First-principles data

An ordered alloy with As substituting for 1 of 8 Si atoms in Si in Fd-3m, no. 227 (neutral Si7As supercell, space group P-43m, (111)[11-2] shear, all other stress components relaxed) was studied in RPBE (remark: not checked against measurements; another distortion may set in much earlier; earlier instabilities weren't tested), where its ideal shear strength (ISS) taken as the first peak in true stress equals 6.34 GPa, its engineering shear strain γ at the ideal shear strength equals 35 % and its change in ideal shear strength relative to the pure host equals -18.8 %.

Within HSE06 on r2SCAN geometries, an ordered alloy with Sc substituting for 1 of 2 Al atoms in AlN in P6_3mc, no. 186 (wurtzite-type, uncharged AlScN2 cell with P3m1 symmetry, Sc ordered into full (0001) monolayers, shear plane (10-10), shear direction [-12-10], stress-free in all other components) (remark: not checked against measurements; earlier instabilities weren't tested) is found to have an estimated ideal shear strength (ISS) at the peak strain from r2SCAN of 8.23 GPa.